Formula	System	Functional	Remark	Shortest Hf–O bond length [Å]	Largest bonded Hf–O distance [Å]	d(Hf–O_ads) [Å]
clean (001)-oriented monoclinic HfO2 surface	surface Hf atom (bonded to 5 O, and to O of the adsorbate; 0.9 Å below the adsorbate-free surface's top heavy atom) beside intact adsorbed hexafluoroacetylacetone (enol), adsorbed at a surface density of 0.95 × 10¹⁴ per cm²	r²SCAN+rVV10	the surface is metastable, as it has a lower form; at best metastable, as a reacted form is lower; a bond of the surface opens	2.02	2.28	2.16